Formula  Space group  Functional  Remark  net spin moment [Bohr magnetons per atom]
tetragonal BaNi2As2  I4/mmm  DFT-PBE  -  0.00
VCoAs  Pnma  DFT (LDA)  -  0.00
Sr2CaNbN3  Cmcm  DFT-r2SCAN  -  0.00
Cs2CrCl6  Fm-3m  r2SCAN+U  the magnetic order is undecided  0.22
AgCl2  Pnnm  DFT-r2SCAN  -  0.33
Li2MnAlH6  P-3m1  DFT-r2SCAN  -  0.00
BaMn3CuAs3  Cmmm  DFT-r2SCAN  -  0.00
Ba3Co2FeO8  P3m1  r2SCAN+U  the magnetic order is undecided  0.14
Ta4Mo7B8  Immm  DFT-PBE  -  0.00
CoVO3  Cmcm  r2SCAN+U  -  0.80
NbMoBr6  P-31m  r2SCAN+U+rVV10  -  0.00
K4Mn7As6  C2  DFT-r2SCAN  -  0.29
Li4Ta2S7  Cm  DFT-r2SCAN  -  0.00
KAc5Bi4S2  P-3m1  optB86b-vdW  -  0.00
LiMnF4  P2/c  r2SCAN+rVV10  -  0.00
K2Eu(CO3)2  R-3m  DFT-r2SCAN  -  0.64